Calculated properties

Within scalar-relativistic ωB97M-V, the technetium–indium neutral-atom pair in isolation (state: lowest found, energy reference: free atoms) (remark: not checked against measurements) is found to have an interaction energy at a separation of 0.8 Å of 588.3 eV, an interaction energy at a separation of 0.9 Å of 359.5 eV, an interaction energy at a separation of 1 Å of 229.4 eV, an interaction energy at a separation of 1.1 Å of 150.3 eV, an interaction energy at a separation of 1.2 Å of 99.53 eV and an interaction energy at a separation of 1.3 Å of 66.11 eV.
low-k OSG hydrolysis in water with H₃PO₄ assisting (cluster Si(CH₃)₂(OH)-OSi(OH)₃, Si-O bond broken) (microsolvated by 3 extra waters, 1 mol/L etchant, associative route) was studied in r2SCAN-D4/SMD//B3LYP-D4 (remark: this method missed its lab check), where its ΔG(separated reactants → reactant complex) at 25 °C equals 4.2 kJ mol⁻¹, its Gibbs free energy of the intermediate (adduct) relative to the separated reactants at 25 °C equals 94.9 kJ mol⁻¹ and its Gibbs free energy of the product complex relative to the separated reactants at 25 °C equals 14.6 kJ mol⁻¹.
dissociative electron attachment to gas-phase GeF(NH₂)₃ yielding F⁻ and Ge(NH₂)₃ was studied in B2GP-PLYP-D3(BJ)//ωB97X-D3(BJ) (remark: not checked against measurements), where its 0 K thermochemical limit for the reaction equals 2.26 eV.
interstitial hydrogen near the interface of SiO₂ with Si₀.₇₅Ge₀.₂₅(110) pseudomorphically strained to Si (5.2 Å into the amorphous SiO2 from interface 2, bonded to 1 O at charge +1, bonded to 1 Si at charge -1, Fermi level at the VBM of Si0.75Ge0.25, against H2 molecules) was studied in HISS (remark: one site in one model; its depth differs with its charge; not checked against measurements), where its formation energy (q = +1) equals 0.54 eV and its formation energy (q = -1) equals 3.04 eV.
sodium interstitial in amorphous Al₃O₃N (in charge state +1, mean value across supercells) was studied in RPA on r2SCAN's orbitals (remark: not checked against measurements; a learned potential made the glass; a lower path may be missing; from 1 of 2 cells), where its r2SCAN-referenced change in the barrier to diffuse 10 Å away from the lowest site equals 0.01 eV.
Intact adsorbed NMe3 on Ir(111), with a quarter layer of O in fcc hollows (2×2) (coverage 0.98 per nm²) was studied in r2SCAN on r2SCAN+rVV10 geometries, where its surface work function in the presence of the adsorbate equals 4.51 eV.
Ga_Hf-Hᵢ in ZrHfO₄ (No. 7) (polar orthorhombic phase, Hf and Zr in alternate (001) planes, charge -2, C1 symmetry, atom: the defect's H, with 1 Zr, 2 Hf and 5 O as neighbours) was studied in r²SCAN (remark: the structure may be metastable in r2SCAN), where its single-atom spring constant k_max along the stiffest direction with all other atoms clamped equals 8.55 eV/Å², its middle eigenvalue of the on-site force-constant matrix with all other atoms held fixed equals 6.87 eV/Å², its self-force constant along the softest principal axis with the rest of the lattice frozen equals 4.31 eV/Å² and its harmonic ZPE(H) − ZPE(D) equals 71 meV.
Within HSE06 on r2SCAN geometries, a Zn atom (bonded to 5 O at 1.92 to 2.21 Å) in amorphous indium gallium zinc oxide with an atomic ratio of In:Ga:Zn = 3:1:2 (quenched, defect-free, sample ID 1) (remark: such values missed their lab check; a learned potential made the glass) is found to have a ⁶⁷Zn quadrupole coupling constant (C_Q) of 26.7 MHz.